Calculated properties

GGA-PBE gives ZrFeAs in P-62m, #189 (compare: mixture) an E_g (PBE) of 0.00 eV.
GGA-PBE predicts that Heusler Cu2ZrAl (compare: elements) has an E_g (PBE) of 0.00 eV.